the gas-phase dissociative electron attachment e⁻ + Mo(MeCp)(CO)2 → Mo(CO)2⁻ + MeCp was studied in r2SCAN-D4//ωB97X-D3(BJ) (remark: not checked against measurements), where its E$_{th}$ (thermochemical, 0 K) equals 2.77 eV. An O atom (bonded to 2 In and 1 Ga; 2.38 Å from the defect) at an O vacancy holding two H (charge 0; as two H on metals; the missing O was bonded to 2 In, 1 Ga and 1 Zn; nearest metals Ga at 2.2 Å, Zn at 2.2 Å, In at 2.2 Å, In at 2.3 Å and In at 3.6 Å) in amorphous indium gallium zinc oxide with an atomic ratio of In:Ga:Zn = 10:1:1 was studied in r²SCAN (remark: not checked against measurements; a learned potential made the glass; with the core hole its sign may differ), where its O 1s XPS binding energy shift (initial-state approximation) referenced to the mean of all O sites in the defect-free film equals -0.37 eV and its defect-induced initial-state shift in the O 1s binding energy of the same atom equals -0.01 eV. Within PBEsol ΔSCF on r2SCAN+rVV10 geometries, a Si atom (in C2H6ClSi; bonded to 2 C and Cl, and to Co of the surface) of reacted SiMe2Cl2 (split into C2H6ClSi (on Co) and Cl (on Co and Si)) on uncovered (111) face of CoSi$_{2}$ with a terminal silicon–cobalt–silicon trilayer (coverage 0.91 per nm²) (remark: its lab check passed, but had no case like this; other products may be lower) is found to have a Si 2p3/2 BE (vs. E$_{F}$, one-point calibration to experiment) of 100.03 eV and a Si 2p3/2 chemical shift referenced to the substrate's own Si 2p3/2 line of 0.46 eV. A Si atom (bonded to 1 H at 1.63 Å, 1 O at 1.64 Å and 2 Si at 2.35 Å; bonded to the added H; 2.8 Å into the Si from the interface) at a regular Si-Si bond with added H (charge +1; 1.9 Å into the Si from the interface) in a stack of atomistic model 2 of SiO$_{2}$ on the (001) surface of silicon was studied in r2SCAN ΔSCF on HSE06 geometries (remark: atoms' shifts narrowly missed their lab check; one small model of the interface; the frozen core made Si's shifts 12% too large in test molecules), where its Si 2p BE shift vs. the same atom without the defect equals 1.12 eV. amorphous Rh80N20 (melt-quenched) was studied in r2SCAN on PBEsol geometries (remark: some light atoms bonded to each other; a learned potential made the glass), where its rough fraction of the site-projected N(E$_{F}$) on Rh sites equals 98 % and its rough fraction of the site-projected N(E$_{F}$) on N sites equals 2 %. Within rev-vdW-DF2, the band of the symmetric C-H stretch of CH3 bonded to Si (3 modes per cell) at the reacting site after the step Si-H* + SiMe3(NMe2) → Si-SiMe3* + HNMe2 on 4H-SiC(0001), with one H on each top Si atom (1.0 nm² cell) (remark: the product may have lower forms) is found to have an average length of the bonds undergoing the stretching vibration of 1.104 angstrom. The reaction Cl* + PH2(tBu) → PH(tBu)* + HCl (PH2(tBu) = (tert-butyl)phosphine) on 2×1-reconstructed Si(100) with both atoms of each dimer terminated by one Cl apiece (1.18 nm² cell, gas at 10 Pa) was studied in transition-state theory on ωB97M-V//r2SCAN+rVV10 (remark: r2SCAN+rVV10 missed its lab check on sticking probabilities; a higher saddle may lie on the way; the saddle may be that of another motion), where its log10 of the site-normalised net rate (s⁻¹) at 150 °C, parallel reactions not considered equals -12.8, its log10 of the site-normalised net rate (s⁻¹) at 250 °C, parallel reactions not considered equals -10.6, its log10 of the site-normalised net rate (s⁻¹) at 350 °C, parallel reactions not considered equals -9.1 and its log10 of the site-normalised net rate (s⁻¹) at 450 °C, parallel reactions not considered equals -8.0. the overall reaction MoF$_{5}$(g) + (13/12) Si$_{3}$H$_{8}$(g) = MoSi$_{2}$(s) + (5/4) SiF$_{4}$(g) + (13/3) H$_{2}$(g) was studied in r2SCAN+rVV10//rev-vdW-DF2 (remark: this method missed its lab check, putting depositions too far uphill), where its electronic contribution to the reaction energy equals -8.11 eV, its Δ$_{r}$G at 200 °C, p$_{i}$ = 1 bar for every gas equals -9.51 eV, its Δ$_{r}$G at 300 °C, p$_{i}$ = 1 bar for every gas equals -9.77 eV and its Δ$_{r}$G at 400 °C, p$_{i}$ = 1 bar for every gas equals -10.03 eV. Within B3LYP-D4/C-PCM, the intermediate in the aqueous cleavage of the Si-O bond of Si(OH)2-O in the ring Si(OH)2O(SiH2O)3 (a cluster model of SiO2) by HF2⁻ (3 further explicit waters, etchant at 1 mol/L, associative path; at this point: adduct) is found to have a Si–O distance to the leaving group of 1.684 angstrom, an internuclear separation R(Si–F) of the new bond of 1.779 angstrom and a new bond–leaving group bond angle of 89 degrees. wurtzite-type AlN with zinc substituted on 16.7% and titanium on 16.7% of the cation sites (stress-free, one quasi-random Al32Zn8Ti8N48 cell, single domain) was studied in GGA-PBEsol (remark: not checked against measurements), where its elastic stiffness C$_{11}$ equals 319 GPa, its elastic stiffness C$_{12}$ equals 140 GPa, its elastic stiffness C$_{13}$ equals 121 GPa, its elastic stiffness C$_{33}$ equals 274 GPa and its elastic stiffness C$_{44}$ equals 88 GPa. H$_{3}$PO$_{4}$-mediated Ga–O bond scission in the Ga$_{2}$O$_{3}$ model cluster Ga(OH)$_{2}$(H$_{2}$O)-OGa(OH)$_{2}$(H$_{2}$O) in water (3 further explicit waters, etchant at 1 mol/L, a path on which the metal first binds the new group) was studied in LC-ωPBE-D3(BJ)/SMD//B3LYP-D4 (remark: this method missed its lab check; includes the metal's uptake of water; the metal may hold too few waters; forms with a further bridge, which can be much lower, were left out), where its relative Gibbs energy of the pre-reactive complex (25 °C, separated reactants as zero) equals -9.3 kJ/mol, its first transition-state free energy referenced to the reactants at infinite separation (gallium–oxygen bond formation, 25 °C) equals 7.6 kJ/mol, its free energy at 25 °C of the intermediate with the bond unbroken and a new non-aqua ligand on the metal centre, relative to the isolated reactants equals -40.0 kJ/mol, its Gibbs free energy change ΔG on going from the separated reactants to the second TS (Ga–O scission) at 25 °C equals -9.9 kJ/mol and its product-complex free energy at 25 °C, referenced to the free reactants equals -27.3 kJ/mol. Within transition-state theory on r2SCAN+rVV10, the reaction HfCl4 → HfCl3* + Cl* at a full inhibitor layer of aniline (bound by aniline + OH* → C6H6N* + H2O; 4.3 per nm²), less one molecule per cell, on a-InGaZnO$_{4}$ with a surface OH coverage of 6.9 per nm² (1.16 nm² cell, gas at 10 Pa) (remark: not checked against measurements; from a constrained structure, not a true saddle; one patch of a glass that a learned potential made; the slab has a lower form; with estimated vibrations) is found to have a log10 of the prefactor of the reaction from the adsorbed state in s⁻¹ at 250 °C of 13.1 and a decadic logarithm of the rate coefficient in s⁻¹ for reaction out of the adsorbed state at 250 °C of 6.0. Te on O's site in monoclinic HfO2 in P21/c (on the O site with 3 Hf neighbours at a mean 2.08 Å, net spin 0 μB at charge 0 and 1 μB at charge -1) was studied in DD-r2SCAN (remark: the host also self-traps holes; such values missed their lab check), where its photoluminescence linewidth at 0 K for recombination of a valence-band hole with the defect in charge state -1 equals 0.51 eV. a single Au adatom on Cu(100) was studied in r2SCAN+rVV10, where its nearest Cu neighbor distance in the transition-state geometry of the most favorable hop equals 2.43 angstrom, its elevation above the unadsorbed surface's outermost atom at the activated state of the easiest hop equals 2.02 angstrom, its q$_{Bader}$ at the saddle point of the easiest hop equals -0.37 e and its absolute Hirshfeld spin moment of the adatom at the saddle point of the easiest hop equals 0.00 μ_B. Within r2SCAN ΔSCF, an O atom (of a hydroxyl; neighbours In at 2.08 Å (which has 4 O), In at 2.14 Å (6 O); H at 1.025 Å; 1.03 Å from the defect) at an O vacancy holding two H (charge +2; as one H on metal and a hydroxyl; the missing O was bonded to 3 In and 1 Ga; nearest metals In at 2.1 Å, Ga at 2.1 Å, In at 2.4 Å, In at 2.6 Å and In at 3.3 Å) in In-Ga-O in the amorphous phase (In:Ga at. ratio 2:1) (remark: a learned potential made the glass; without the cell's charged background, about 0.2 eV higher per unit of positive charge) is found to have an O 1s BE shift vs. mean O BE of the defect-free film of 1.07 eV. Within ωB97M-V//ωB97X-D3(BJ), gaseous Ge(NMe2) (name: (dimethylamido)germanium) is found to have an energy change of the cation on relaxation from the neutral geometry of -0.07 eV. an additional N atom in a-Ta$_{4}$N$_{5}$ (in one cell, at the most stable site, with nearby atoms Ta 2.11, Ta 2.15, Ta 2.17, Ta 2.19, Ta 2.32 Å away, without zero-point energy) was studied in RPBE on rescaled r2SCAN geometries (remark: not checked against measurements; the glass itself settled at a site, which makes this unsure; a most stable site has a host atom moved to another place, and a lower one may have been missed; a learned potential made the glass), where its E$_{sol}$ (most stable site, per atom, vs. N$_{2}$ gas) equals -1.15 eV. Within scalar-relativistic r2SCAN, the scandium–platinum neutral-atom pair in isolation (lowest electronic state found, spin-unrestricted) is found to have an expectation value of S² at a separation of 0.3 Å of 8.76, an expectation value of S² at a separation of 0.35 Å of 0.76, an expectation value of S² at a separation of 0.4 Å of 0.75, an expectation value of S² at a separation of 0.45 Å of 0.76, an expectation value of S² at a separation of 0.5 Å of 3.76 and an expectation value of S² at a separation of 0.6 Å of 3.76. Within HSE, Ga on B's site in cubic BAs in F-43m is found to have a single stable charge state of the dopant of 0.00 e. O on B's site beside an adatom of H in free-standing monolayer h-BN was studied in r2SCAN+rVV10 (remark: the electrons may not be bound; the conduction band edge is a weakly bound state; such values missed their lab check), where its (1−/2−) defect level below the bottom of the conduction band equals -0.67 eV. An O atom (bonded to 2 Ga and 1 Zn; 3.09 Å from the defect) at an O vacancy holding one H (charge -1; as H on metal; the missing O was bonded to 1 Ga and 2 Zn; nearest metals Zn at 2.0 Å, Zn at 2.0 Å, Ga at 2.1 Å, In at 2.6 Å and Ga at 3.3 Å) in amorphous indium gallium zinc oxide with an atomic ratio of In:Ga:Zn = 5:1:3 was studied in HSE06 on r2SCAN geometries (remark: such values missed their lab check; a learned potential made the glass; metals trap two of the electrons, and in HSE06 such forms are almost never as stable as charge +1), where its ¹⁷O quadrupolar coupling constant C_Q equals 6.01 MHz. Cr substituting for Ti in cubic perovskite SrTiO$_{3}$ was studied in r²SCAN, where its distance between Cr and its nearest neighbor O in the +2 charge state equals 1.82 angstrom, its magnitude of the Cr displacement from its lattice site for defect charge +2 equals 0.01 angstrom, its distance between Cr and its nearest neighbor O in the 0 charge state equals 1.90 angstrom, its magnitude of the Cr displacement from its lattice site for defect charge 0 equals 0.00 angstrom, its distance between Cr and its nearest neighbor O in the -1 charge state equals 1.97 angstrom and its magnitude of the Cr displacement from its lattice site for defect charge -1 equals 0.00 angstrom. H atom transfer from adsorbed CH$_{3}$C(CH$_{2}$)N to the Si-terminated NiSi$_{2}$(111) surface, leaving CH$_{2}$C(CH$_{2}$)N* was studied in rev-vdW-DF2 (remark: not checked against measurements), where its energy change of the surface reaction, each species adsorbed on its own equals 0.03 eV. Within detailed balance with unit sticking on optB88-vdW//rev-vdW-DF2, atomic Zn on Ir(111) (remark: the same calculation in rev-vdW-DF2 missed its lab check on binding energies) is found to have a log10 k$_{des}$(200 °C) in s⁻¹ of -3.4, a log10 k$_{des}$(300 °C) in s⁻¹ of -0.4 and a log10 k$_{des}$(400 °C) in s⁻¹ of 1.7.